Relaxed structures from a DFT study of N on C's site next to a vacancy of C in SiC (P63mc)

They can include metastable forms and reference structures, such as a clean host or a free molecule. Learned potentials proposed many of the starting structures, and made any amorphous part.

A periodic cell (C78NSi80, charge -1), relaxed in HSE06:
159
Lattice="-6.1558 10.6622 0 7.6948 -2.6655 -10.0772 -12.3116 -5.3311 0" pbc="T T T"
Si -7.691 -2.654 -10.073
Si 1.536 -2.668 -10.071
Si 4.61 -2.681 -10.068
Si -0.005 0.001 -10.072
Si 3.079 0.004 -10.07
Si 6.155 -0.004 -10.075
Si -1.584 2.649 -10.056
Si -10.766 2.662 -10.075
Si 1.527 2.67 -10.07
Si -3.114 5.299 -10.056
Si -0.013 5.321 -10.067
C -6.157 -5.337 -8.189
C -3.081 -5.327 -8.191
C -4.615 -2.672 -8.191
C -1.537 -2.664 -8.189
C 1.541 -2.658 -8.184
C 4.614 -2.687 -8.182
C -7.678 -2.624 -8.186
C -3.041 -0.071 -8.197
C -9.205 0.02 -8.197
C 0.004 0.001 -8.184
C 3.086 0.015 -8.185
C -6.062 0.086 -8.221
C -1.617 2.639 -8.169
C -10.734 2.659 -8.187
C -7.576 2.706 -8.223
C 1.524 2.674 -8.184
C -3.139 5.273 -8.17
C -0.015 5.316 -8.18
C -6.197 5.4 -8.197
Si -5.53 2.14 -8.01
Si -4.608 -6.222 -7.568
Si -3.076 -3.553 -7.562
Si -6.153 -3.549 -7.568
Si -0.009 -3.534 -7.558
Si -4.609 -0.882 -7.577
Si -1.529 -0.905 -7.558
Si 1.545 -0.879 -7.559
Si 4.616 -0.896 -7.564
Si -7.618 -0.798 -7.583
Si -9.12 1.802 -7.583
Si -0.035 1.778 -7.553
Si 3.085 1.805 -7.563
Si -7.684 4.447 -7.578
Si 1.553 4.457 -7.563
Si -3.098 7.074 -7.556
Si 0.019 7.098 -7.562
Si -3.192 1.671 -7.516
Si -4.767 4.396 -7.516
Si -1.581 4.415 -7.549
C -7.693 -6.221 -5.674
C -3.076 -3.553 -5.661
C -9.225 -3.535 -5.672
C -6.152 -3.548 -5.674
C -10.761 -0.879 -5.668
C -4.619 -0.864 -5.664
C -1.537 -0.892 -5.657
C 1.54 -0.884 -5.667
C -7.659 -0.838 -5.68
C -12.294 1.775 -5.671
C -9.174 1.785 -5.681
C -0.006 1.78 -5.659
C -10.764 4.443 -5.674
C -7.674 4.43 -5.664
C -1.548 4.436 -5.653
C -6.157 7.114 -5.657
C -3.082 7.098 -5.665
C -3.089 1.758 -5.606
C -4.639 4.442 -5.608
N -6.131 1.792 -5.441
Si -6.151 -5.33 -5.057
Si -7.679 -2.633 -5.064
Si -9.215 0.013 -5.054
Si 3.081 0.008 -5.056
Si -10.739 2.662 -5.064
Si -1.536 7.99 -5.057
Si -4.62 -2.656 -5.04
Si -1.54 -2.666 -5.031
Si -6.137 0.048 -5.027
Si -3.072 -0.009 -5.016
Si -0.001 0 -5.038
Si -7.644 2.659 -5.028
Si -4.63 2.658 -5.001
Si -1.549 2.657 -5.023
Si 1.54 2.673 -5.047
Si -9.227 5.324 -5.04
Si -6.159 5.342 -5.017
Si -3.09 5.325 -5.026
Si 0.001 5.328 -5.046
Si -4.616 7.998 -5.04
C -9.241 -5.33 -3.178
C -10.773 -2.663 -3.159
C -7.692 -2.645 -3.183
C -12.31 -0.002 -3.157
C -9.226 0.005 -3.162
C -13.855 2.658 -3.178
C -10.755 2.657 -3.183
C -12.32 5.327 -3.177
C -4.618 7.998 -3.15
C -4.623 -2.672 -3.146
C -6.149 0.002 -3.139
C -3.08 -0.013 -3.127
C -0.003 -0.002 -3.15
C -7.69 2.672 -3.139
C -4.609 2.67 -3.116
C -1.538 2.664 -3.134
C -9.242 5.329 -3.146
C -6.167 5.338 -3.128
C -3.078 5.332 -3.138
C -7.701 7.993 -3.138
Si -7.708 -4.426 -2.568
Si -12.305 3.534 -2.569
Si -10.774 -4.442 -2.527
Si -12.31 -1.777 -2.517
Si -9.232 -1.772 -2.531
Si -6.158 -1.776 -2.518
Si -3.088 -1.789 -2.5
Si -13.849 0.889 -2.523
Si -10.769 0.887 -2.531
Si -7.691 0.891 -2.514
Si -4.613 0.889 -2.499
Si -1.54 0.883 -2.508
Si -15.384 3.559 -2.53
Si -9.235 3.552 -2.519
Si -6.154 3.559 -2.5
Si -3.074 3.558 -2.501
Si -10.793 6.207 -2.514
Si -7.709 6.217 -2.501
Si -4.619 6.223 -2.511
Si -6.159 8.883 -2.514
C -12.301 3.506 -0.715
C -13.887 6.254 -0.714
C -10.78 -4.442 -0.637
C -12.314 -1.78 -0.625
C -9.24 -1.771 -0.638
C -6.164 -1.777 -0.624
C -13.852 0.885 -0.634
C -10.772 0.879 -0.637
C -7.696 0.889 -0.62
C -4.618 0.887 -0.608
C -1.544 0.878 -0.613
C -9.239 3.546 -0.624
C -15.378 3.562 -0.639
C -6.158 3.557 -0.61
C -3.077 3.558 -0.61
C -10.823 6.19 -0.604
C -7.724 6.209 -0.606
C -4.623 6.224 -0.618
C -9.256 8.863 -0.605
C -6.163 8.879 -0.619
Si -12.417 5.27 -0.061
Si -10.773 -2.668 -0.005
Si -7.707 -2.663 -0.01
Si -12.313 0 -0.004
Si -9.237 -0.001 0
Si -16.915 2.676 -0.005
Si -13.827 2.671 -0.012
Si -10.778 2.654 -0.01
Si -15.375 5.351 -0.013

A periodic cell (C78NSi80, charge +1), relaxed in HSE06:
159
Lattice="-6.1558 10.6622 0 7.6948 -2.6655 -10.0772 -12.3116 -5.3311 0" pbc="T T T"
Si 4.59 -2.692 -10.054
Si -3.08 -0.01 -10.07
Si 0.002 0.001 -10.075
Si 6.142 -0.013 -10.075
Si -0.026 5.326 -10.053
Si 3.063 5.329 -10.076
Si 1.535 7.994 -10.073
Si -3.278 5.214 -10.006
C -6.15 -5.324 -8.186
C -3.074 -5.325 -8.19
C -7.7 -2.669 -8.189
C -4.609 -2.661 -8.187
C -1.522 -2.664 -8.188
C 1.604 -2.747 -8.182
C 4.657 -2.644 -8.172
C -9.229 0.003 -8.189
C -6.154 -0.007 -8.192
C -3.068 0.009 -8.186
C 0.001 0.008 -8.188
C 3.08 -0.005 -8.189
C -4.617 2.627 -8.235
C -10.749 2.68 -8.186
C -7.689 2.666 -8.197
C 1.53 2.676 -8.191
C -1.605 2.784 -8.202
C -6.179 5.339 -8.224
C 0.029 5.36 -8.174
Si -4.6 4.44 -7.784
Si -4.609 -6.209 -7.557
Si -3.067 -3.551 -7.558
Si 0.018 -3.562 -7.56
Si -6.153 -3.549 -7.56
Si -7.695 -0.892 -7.56
Si -4.611 -0.886 -7.555
Si -1.533 -0.888 -7.555
Si 1.561 -0.912 -7.554
Si -9.223 1.78 -7.558
Si -6.164 1.768 -7.568
Si -3.08 1.787 -7.559
Si -0.015 1.815 -7.561
Si 3.07 1.775 -7.56
Si -7.697 4.439 -7.564
Si 4.627 -0.874 -7.549
Si 1.551 4.449 -7.547
Si -1.528 4.612 -7.467
Si -2.935 7.059 -7.462
Si 0.038 7.135 -7.547
C -4.562 4.471 -5.786
C -7.688 -6.211 -5.654
C -9.239 -3.553 -5.668
C -6.155 -3.551 -5.663
C -3.074 -3.552 -5.66
C -10.763 -0.883 -5.657
C -7.689 -0.884 -5.667
C -4.613 -0.89 -5.658
C -1.538 -0.888 -5.66
C 1.54 -0.888 -5.664
C -12.3 1.785 -5.652
C -9.223 1.781 -5.664
C -6.145 1.788 -5.678
C -3.069 1.775 -5.668
C -0.007 1.786 -5.671
C -10.764 4.447 -5.66
C -7.682 4.445 -5.67
C -6.151 7.117 -5.666
C -1.513 4.452 -5.609
C -3.059 7.132 -5.603
Si -7.7 -2.663 -5.05
Si -4.6 2.687 -5.083
Si -6.127 5.335 -5.085
Si -6.15 -5.326 -5.045
Si -4.616 -2.668 -5.042
Si -1.54 -2.661 -5.033
Si -12.289 0.011 -5.014
Si -9.225 0.005 -5.039
Si -6.151 0.007 -5.048
Si -3.076 -0.006 -5.03
Si -0.001 0.003 -5.044
Si 3.078 0.003 -5.041
Si -13.832 2.681 -5.015
Si -10.759 2.67 -5.037
Si -7.686 2.669 -5.043
Si -1.536 2.666 -5.028
Si 1.536 2.669 -5.043
Si -9.224 5.334 -5.046
Si -3.065 5.342 -5.032
Si -4.617 8.006 -5.027
C -9.239 -5.333 -3.152
C -10.783 -2.668 -3.156
C -7.709 -2.668 -3.164
C -6.157 0.003 -3.161
C -0.005 -0.001 -3.152
C -4.617 2.674 -3.177
C -6.147 5.327 -3.177
C -4.633 -2.684 -3.135
C -12.307 0.002 -3.134
C -9.232 0.003 -3.15
C -3.086 -0.019 -3.13
C -13.849 2.666 -3.136
C -10.767 2.664 -3.147
C -7.693 2.665 -3.15
C -1.546 2.656 -3.142
C -12.314 5.325 -3.143
C -9.235 5.33 -3.141
C -3.085 5.327 -3.146
C -7.711 7.999 -3.132
C -4.627 7.999 -3.141
Si -10.781 6.201 -2.563
Si -10.779 -4.443 -2.523
Si -7.706 -4.442 -2.535
Si -12.319 -1.782 -2.516
Si -9.248 -1.776 -2.531
Si -6.177 -1.774 -2.544
Si -3.111 -1.8 -2.477
Si -13.854 0.884 -2.516
Si -10.769 0.887 -2.512
Si -7.693 0.886 -2.518
Si -4.62 0.892 -2.527
Si -1.546 0.878 -2.51
Si -12.31 3.539 -2.524
Si -9.231 3.549 -2.52
Si -15.396 3.553 -2.517
Si -6.152 3.555 -2.531
Si -3.083 3.551 -2.519
Si -7.687 6.22 -2.532
Si -4.621 6.219 -2.521
Si -6.166 8.888 -2.511
C -6.207 -1.786 -0.666
N -10.802 6.152 -0.687
C -10.776 -4.445 -0.628
C -12.327 -1.787 -0.623
C -9.264 -1.775 -0.641
C -13.858 0.882 -0.623
C -10.774 0.887 -0.619
C -7.692 0.885 -0.616
C -4.623 0.881 -0.627
C -1.558 0.86 -0.615
C -12.31 3.541 -0.637
C -3.087 3.547 -0.625
C -15.399 3.55 -0.624
C -9.248 3.57 -0.617
C -6.16 3.554 -0.63
C -13.841 6.218 -0.639
C -7.721 6.221 -0.63
C -4.632 6.218 -0.625
C -6.183 8.882 -0.616
C -9.338 8.803 -0.528
Si -10.788 -2.667 -0.003
Si -7.74 -2.656 -0.028
Si -12.317 -0.006 0.001
Si -9.236 -0.002 0.001
Si -6.147 -0.019 0
Si -13.862 2.655 -0.001
Si -4.622 2.659 -0.001
Si -15.396 5.325 -0.005
Si -12.344 5.286 -0.025
Si -9.235 5.336 -0.002
Si -6.165 5.328 -0.001
Si -3.089 5.325 -0.001

A periodic cell (C78NSi80, charge +3), relaxed in HSE06:
159
Lattice="-6.1558 10.6622 0 7.6948 -2.6655 -10.0772 -12.3116 -5.3311 0" pbc="T T T"
Si -0.002 -5.31 -10.06
Si -1.536 -2.664 -10.072
Si 1.543 -2.656 -10.072
Si -6.17 -0.003 -10.065
Si -3.061 -0.013 -10.059
Si 0.009 -0.002 -10.072
Si -1.508 2.646 -10.062
Si -7.703 2.655 -10.065
Si -4.628 2.659 -10.057
Si 0.006 5.333 -10.07
Si 3.073 5.328 -10.075
Si -3.079 5.367 -10.063
C -6.156 -5.333 -8.184
C -3.074 -5.33 -8.187
C -7.697 -2.661 -8.19
C -4.614 -2.664 -8.187
C -1.54 -2.667 -8.186
C 1.539 -2.667 -8.188
C 4.617 -2.673 -8.192
C -9.232 0.001 -8.189
C -6.15 0.003 -8.186
C -3.079 -0.001 -8.184
C -0.002 0 -8.188
C 3.074 0.001 -8.191
C -10.769 2.662 -8.19
C -7.689 2.669 -8.186
C -4.604 2.673 -8.201
C -1.553 2.672 -8.201
C 1.535 2.667 -8.192
C -6.157 5.33 -8.183
C -3.079 5.315 -8.201
C 0.001 5.33 -8.189
Si -4.604 -6.228 -7.593
Si -3.075 -3.553 -7.557
Si -0.001 -3.55 -7.553
Si -6.158 -3.54 -7.594
Si -7.696 -0.884 -7.559
Si -4.616 -0.891 -7.551
Si -1.536 -0.891 -7.553
Si 1.537 -0.889 -7.558
Si 4.603 -0.896 -7.596
Si -9.23 1.773 -7.558
Si -6.155 1.777 -7.556
Si 0.002 1.775 -7.561
Si 3.073 1.78 -7.565
Si -7.695 4.444 -7.551
Si -1.533 4.444 -7.554
Si 1.541 4.442 -7.558
Si -3.081 7.108 -7.562
Si 0.003 7.104 -7.563
Si -3.076 1.77 -7.549
Si -4.621 4.447 -7.549
C -7.705 -6.227 -5.661
C -9.236 -3.552 -5.667
C -3.079 -3.555 -5.658
C -6.158 -3.544 -5.658
C -10.772 -0.888 -5.664
C -7.692 -0.888 -5.663
C -4.618 -0.896 -5.653
C -1.538 -0.89 -5.661
C 1.543 -0.888 -5.662
C -12.31 1.774 -5.666
C -9.232 1.778 -5.663
C -6.152 1.779 -5.665
C -3.08 1.775 -5.663
C -0.004 1.779 -5.668
C -10.764 4.435 -5.657
C -7.701 4.445 -5.653
C -4.618 4.443 -5.662
C -1.541 4.441 -5.665
C -6.154 7.109 -5.661
C -3.075 7.106 -5.667
Si -6.157 -5.333 -5.334
Si -7.713 -2.657 -5.054
Si 3.067 0.012 -5.052
Si -10.774 2.646 -5.053
Si -1.534 7.979 -5.053
Si -4.605 -2.667 -5.04
Si -1.533 -2.663 -5.041
Si -9.235 -0.001 -5.045
Si -6.155 0.002 -5.039
Si -3.075 -0.002 -5.038
Si 0 0.002 -5.044
Si -7.692 2.665 -5.039
Si -4.615 2.666 -5.036
Si -1.541 2.663 -5.039
Si 1.531 2.669 -5.046
Si -9.228 5.342 -5.04
Si -6.156 5.334 -5.038
Si -3.078 5.329 -5.04
Si -0.001 5.323 -5.044
Si -4.616 7.997 -5.041
C -9.203 -5.338 -3.158
C -10.771 -2.666 -3.153
C -7.681 -2.666 -3.16
C -12.312 0 -3.152
C -9.23 0.002 -3.153
C 0.009 -0.002 -3.153
C -13.842 2.693 -3.159
C -10.767 2.677 -3.159
C -1.541 2.662 -3.151
C -3.079 5.339 -3.151
C -7.697 7.994 -3.15
C -4.611 7.999 -3.151
C -4.641 -2.693 -3.132
C -6.155 0.001 -3.149
C -3.081 -0.01 -3.149
C -7.694 2.665 -3.149
C -4.616 2.668 -3.149
C -9.269 5.323 -3.131
C -6.166 5.331 -3.149
Si -10.78 -4.433 -2.515
Si -7.787 -4.371 -2.469
Si -12.317 -1.782 -2.52
Si -9.251 -1.769 -2.514
Si -6.16 -1.76 -2.514
Si -3.067 -1.781 -2.517
Si -13.848 0.876 -2.514
Si -10.775 0.868 -2.513
Si -7.692 0.89 -2.516
Si -4.614 0.892 -2.519
Si -1.537 0.885 -2.521
Si -12.297 3.437 -2.47
Si -9.221 3.541 -2.513
Si -15.396 3.55 -2.51
Si -6.153 3.554 -2.518
Si -3.077 3.555 -2.52
Si -10.76 6.227 -2.495
Si -7.692 6.229 -2.516
Si -4.621 6.222 -2.518
Si -6.152 8.885 -2.52
C -10.762 -4.443 -0.625
C -12.31 -1.778 -0.624
C -9.231 -1.778 -0.625
C -6.151 -1.791 -0.624
C -13.847 0.897 -0.625
C -10.772 0.89 -0.624
C -7.696 0.887 -0.624
C -4.616 0.887 -0.625
C -1.538 0.881 -0.625
C -15.387 3.555 -0.622
C -12.295 3.574 -0.623
C -9.244 3.564 -0.624
C -6.158 3.555 -0.625
C -3.077 3.557 -0.624
C -13.824 6.224 -0.623
N -10.782 6.214 -0.628
C -7.717 6.223 -0.627
C -4.624 6.222 -0.625
C -9.241 8.863 -0.627
C -6.157 8.883 -0.626
Si -10.772 -2.664 -0.001
Si -12.312 -0.002 -0.001
Si -3.081 0 -0.005
Si -4.617 2.668 -0.006
Si -1.541 2.663 -0.012
Si -6.157 5.327 0.001
Si -3.083 5.333 -0.006
Si -6.154 10.658 -0.005

A periodic cell (C78NSi80, charge +3), relaxed in HSE06:
159
Lattice="-6.1558 10.6622 0 7.6948 -2.6655 -10.0772 -12.3116 -5.3311 0" pbc="T T T"
Si -3.079 -0.013 -10.075
C -6.153 -5.335 -8.191
C -3.075 -5.33 -8.189
C -7.694 -2.664 -8.191
C -4.617 -2.668 -8.189
C -1.539 -2.667 -8.188
C 1.534 -2.677 -8.197
C 4.621 -2.679 -8.197
C -9.235 0.003 -8.193
C -6.15 0.003 -8.192
C -3.079 -0.002 -8.189
C -0.007 -0.001 -8.195
C 3.079 0 -8.19
C -10.772 2.665 -8.19
C -7.69 2.668 -8.191
C -4.589 2.678 -8.215
C -1.566 2.676 -8.217
C 1.536 2.667 -8.194
C -6.148 5.342 -8.196
C -0.008 5.342 -8.2
Si -4.615 -6.22 -7.556
Si -6.156 -3.553 -7.558
Si -3.081 -3.554 -7.556
Si -7.695 -0.889 -7.557
Si -4.619 -0.896 -7.554
Si -1.543 -0.893 -7.554
Si 1.54 -0.864 -7.55
Si -9.234 1.776 -7.556
Si -6.172 1.766 -7.555
Si 0.017 1.77 -7.557
Si 3.083 1.782 -7.557
Si 1.558 4.435 -7.551
Si -0.015 -3.546 -7.545
Si 4.621 -0.864 -7.549
Si -3.078 1.757 -7.548
Si -7.713 4.435 -7.548
Si -4.729 4.384 -7.522
Si -1.426 4.384 -7.524
Si 0.015 7.116 -7.547
Si -3.078 7.279 -7.499
C -7.693 -6.219 -5.658
C -9.235 -3.553 -5.664
C -6.157 -3.555 -5.66
C -3.079 -3.555 -5.658
C -10.774 -0.888 -5.666
C -7.694 -0.888 -5.664
C -4.617 -0.893 -5.656
C -1.539 -0.889 -5.662
C 1.539 -0.887 -5.665
C -12.308 1.778 -5.663
C -9.23 1.777 -5.664
C -6.15 1.779 -5.667
C -3.078 1.772 -5.666
C -0.005 1.781 -5.672
C -10.771 4.442 -5.66
C -7.695 4.444 -5.657
C -4.609 4.447 -5.677
C -1.547 4.447 -5.679
C -6.158 7.111 -5.661
C -3.078 7.107 -5.667
Si -9.234 -5.326 -5.036
Si -6.15 -5.328 -5.042
Si -10.772 -2.664 -5.038
Si -7.697 -2.663 -5.043
Si -4.619 -2.671 -5.047
Si -1.545 -2.661 -5.039
Si -12.297 0.01 -5.035
Si -9.231 0.001 -5.039
Si -6.157 -0.006 -5.04
Si -3.078 -0.01 -5.037
Si -0.003 0.001 -5.038
Si -4.613 2.649 -5.034
Si -1.543 2.65 -5.034
Si -13.83 2.673 -5.03
Si -10.764 2.666 -5.039
Si -7.695 2.663 -5.037
Si -9.238 5.333 -5.042
Si -6.168 5.342 -5.035
Si -3.077 5.332 -5.035
Si -4.635 8.007 -5.03
C -10.774 -2.666 -3.152
C -12.316 -0.003 -3.155
C -9.235 -0.002 -3.151
C 0.002 0.001 -3.152
C -13.85 2.665 -3.151
C -10.772 2.661 -3.151
C -4.616 2.667 -3.154
C -1.541 2.666 -3.155
C -6.153 5.329 -3.153
C -3.078 5.331 -3.161
C -4.614 7.996 -3.152
C -9.232 -5.331 -3.15
C -7.696 -2.666 -3.147
C -4.617 -2.676 -3.128
C -6.155 -0.004 -3.144
C -3.079 -0.005 -3.144
C -7.694 2.663 -3.149
C -12.307 5.331 -3.131
C -9.237 5.33 -3.13
C -7.694 7.996 -3.146
Si -10.773 6.212 -2.571
Si -10.772 -4.44 -2.521
Si -7.702 -4.44 -2.527
Si -12.311 -1.78 -2.521
Si -9.239 -1.776 -2.523
Si -6.163 -1.779 -2.535
Si -3.072 -1.779 -2.533
Si -13.849 0.887 -2.52
Si -10.773 0.883 -2.522
Si -7.7 0.885 -2.522
Si -4.617 0.889 -2.523
Si -1.536 0.887 -2.522
Si -12.308 3.544 -2.526
Si -9.235 3.541 -2.527
Si -15.388 3.556 -2.52
Si -6.156 3.551 -2.522
Si -3.077 3.554 -2.521
Si -7.687 6.221 -2.528
Si -4.615 6.221 -2.521
Si -6.152 8.89 -2.522
C -10.767 -4.443 -0.626
C -12.313 -1.781 -0.627
C -9.234 -1.778 -0.626
C -6.152 -1.8 -0.604
C -13.848 0.892 -0.628
C -10.774 0.886 -0.626
C -7.696 0.883 -0.624
C -4.617 0.886 -0.626
C -1.541 0.879 -0.626
C -15.386 3.555 -0.626
C -12.296 3.566 -0.629
C -9.248 3.563 -0.628
C -6.158 3.553 -0.627
C -3.077 3.555 -0.628
C -13.833 6.223 -0.628
N -10.772 6.222 -0.618
C -7.711 6.221 -0.63
C -4.621 6.22 -0.629
C -9.238 8.86 -0.604
C -6.154 8.885 -0.627
Si -10.773 7.99 -0.087
Si -12.307 -5.331 -0.002
Si -10.776 -2.667 -0.003
Si -7.716 -2.67 -0.007
Si -12.314 -0.004 -0.001
Si -9.238 -0.003 -0.001
Si -6.152 0.01 -0.011
Si -3.081 0.009 -0.012
Si -13.853 2.665 -0.003
Si -7.691 2.664 -0.006
Si -4.614 2.671 -0.005
Si -1.54 2.665 -0.005
Si -15.393 5.326 -0.003
Si -12.339 5.313 -0.011
Si -9.206 5.312 -0.013
Si -6.15 5.325 -0.005
Si -3.077 5.333 -0.002
Si -7.674 7.992 -0.009
Si -4.613 7.995 -0.004

A periodic cell (C78NSi80, charge +2, net moment 1 μB), relaxed in HSE06:
159
Lattice="-6.1558 10.6622 0 7.6948 -2.6655 -10.0772 -12.3116 -5.3311 0" pbc="T T T"
Si -3.079 -5.332 -10.076
Si -1.535 -2.669 -10.075
Si -6.161 0.002 -10.071
Si -3.06 -0.012 -10.061
Si 0.01 -0.003 -10.075
Si -4.612 2.661 -10.064
Si 0.01 5.335 -10.07
Si -3.068 5.36 -10.055
Si -1.497 2.65 -10.048
C -6.164 -5.329 -8.193
C -3.084 -5.332 -8.182
C -7.698 -2.659 -8.196
C -4.617 -2.667 -8.19
C -1.541 -2.67 -8.189
C 1.539 -2.671 -8.192
C 4.616 -2.672 -8.198
C -9.234 0.006 -8.193
C -6.15 0.004 -8.188
C -3.08 -0.003 -8.182
C -0.004 -0.001 -8.192
C 3.07 0.002 -8.2
C -10.772 2.674 -8.184
C -7.685 2.671 -8.201
C -4.603 2.675 -8.201
C -1.546 2.669 -8.19
C 1.536 2.669 -8.193
C -6.158 5.322 -8.199
C -3.077 5.32 -8.192
C 0.001 5.333 -8.188
Si -4.629 -6.211 -7.559
Si -3.08 -3.555 -7.556
Si -0.002 -3.557 -7.562
Si -6.162 -3.548 -7.581
Si -7.698 -0.882 -7.564
Si -4.619 -0.896 -7.55
Si -1.538 -0.894 -7.555
Si 1.534 -0.89 -7.566
Si 4.602 -0.891 -7.591
Si -9.232 1.782 -7.564
Si -6.155 1.778 -7.561
Si 0.005 1.774 -7.558
Si 3.074 1.78 -7.569
Si -7.7 4.443 -7.557
Si -4.621 4.447 -7.552
Si 1.541 4.446 -7.559
Si -3.078 7.112 -7.559
Si 0.001 7.11 -7.561
Si -3.076 1.769 -7.55
Si -1.532 4.446 -7.55
C -7.736 -6.229 -5.693
C -9.242 -3.551 -5.673
C -3.083 -3.558 -5.656
C -6.172 -3.537 -5.671
C -10.775 -0.884 -5.666
C -7.701 -0.877 -5.671
C -1.544 -0.893 -5.663
C 1.524 -0.891 -5.673
C -12.314 1.781 -5.665
C -9.237 1.789 -5.667
C -6.153 1.778 -5.667
C -3.082 1.772 -5.662
C -0.006 1.778 -5.668
C -7.708 4.444 -5.657
C -4.619 4.443 -5.663
C -1.541 4.442 -5.662
C -6.158 7.104 -5.667
C -3.077 7.108 -5.664
C -4.623 -0.905 -5.65
C -10.808 4.462 -5.624
Si -6.239 -5.31 -5.142
Si -7.713 -2.649 -5.063
Si 3.049 0.003 -5.065
Si -1.538 7.998 -5.052
Si -4.62 -2.686 -5.033
Si -1.538 -2.668 -5.043
Si -9.239 0.008 -5.047
Si -6.158 -0.002 -5.042
Si -3.082 -0.009 -5.038
Si -0.009 0 -5.045
Si -10.78 2.667 -5.047
Si -7.694 2.665 -5.041
Si -4.616 2.665 -5.038
Si -1.542 2.664 -5.04
Si 1.531 2.67 -5.048
Si -9.243 5.338 -5.031
Si -6.16 5.331 -5.04
Si -3.078 5.333 -5.04
Si -0.001 5.332 -5.043
Si -4.62 7.996 -5.045
C -9.249 -5.337 -3.172
C -10.776 -2.663 -3.157
C -7.69 -2.662 -3.172
C -12.309 0.008 -3.153
C -9.232 0.004 -3.155
C -6.152 -0.013 -3.151
C -0.003 -0.001 -3.155
C -13.817 2.727 -3.154
C -10.757 2.683 -3.156
C -7.683 2.656 -3.15
C -4.611 2.666 -3.151
C -1.541 2.662 -3.152
C -6.151 5.329 -3.15
C -3.067 5.349 -3.152
C -7.692 7.99 -3.151
C -4.612 7.999 -3.155
C -4.644 -2.742 -3.12
C -3.087 -0.023 -3.149
C -9.223 5.319 -3.126
Si -7.757 -4.418 -2.579
Si -10.788 -4.433 -2.522
Si -12.316 -1.776 -2.522
Si -9.248 -1.774 -2.521
Si -6.156 -1.786 -2.52
Si -3.077 -1.803 -2.519
Si -13.835 0.904 -2.518
Si -10.773 0.882 -2.516
Si -7.688 0.881 -2.52
Si -4.615 0.885 -2.522
Si -1.544 0.881 -2.522
Si -12.255 3.54 -2.476
Si -9.207 3.541 -2.515
Si -15.392 3.558 -2.522
Si -6.147 3.552 -2.521
Si -3.072 3.56 -2.522
Si -7.677 6.224 -2.517
Si -4.613 6.224 -2.522
Si -6.153 8.888 -2.521
Si -10.75 6.142 -2.449
C -13.799 6.21 -0.681
C -10.76 -4.441 -0.63
C -12.31 -1.777 -0.627
C -9.229 -1.783 -0.629
C -6.143 -1.799 -0.627
C -13.843 0.901 -0.628
C -10.768 0.889 -0.625
C -7.693 0.884 -0.626
C -4.614 0.886 -0.628
C -1.537 0.883 -0.628
C -15.384 3.555 -0.631
C -12.288 3.574 -0.613
C -9.239 3.567 -0.622
C -6.157 3.555 -0.628
C -3.076 3.559 -0.629
N -10.741 6.223 -0.571
C -7.706 6.224 -0.624
C -4.62 6.224 -0.629
C -9.236 8.862 -0.627
C -6.154 8.888 -0.625
Si -12.307 -5.328 0
Si -7.691 -2.663 -0.009
Si -12.31 -0.001 -0.001
Si -6.149 0.001 0
Si -3.078 -0.002 -0.007
Si -4.616 2.668 -0.01
Si -1.54 2.665 -0.01
Si -15.382 5.324 -0.013
Si -6.151 5.328 0
Si -3.079 5.336 -0.008
Si -4.618 7.998 -0.002
